Calculated properties

r2SCAN meta-GGA gives a Ga atom (bonded to 4 O; 2.49 Å from the defect) at interstitial H (charge -1; as a hydroxyl; nearest metals Zn at 2.5 Å, Ga at 2.5 Å, In at 2.7 Å, Ga at 2.8 Å and Ga at 2.8 Å) in amorphous indium gallium zinc oxide with an atomic ratio of In:Ga:Zn = 2:2:1 (remark: such values missed their lab check; a learned potential made the glass; metals trap two of the electrons, and in HSE06 such forms are almost never as stable as charge +1) a ⁷¹Ga QCC (C_Q) of -12.5 MHz and an asymmetry η_Q of the quadrupole coupling tensor of 0.42.